Simulation summary

| crystal | symmetry | theory | width of hyperbolic range [eV] | mean interband ε2 from 800 to 2500 nm |
|---|---|---|---|---|
| Ca2Au3In | Fmmm, #69 | r2SCAN | 0.61 | 25 |
| MgPd4Bi | C2/m, #12 | r2SCAN | 0.00 | 35 |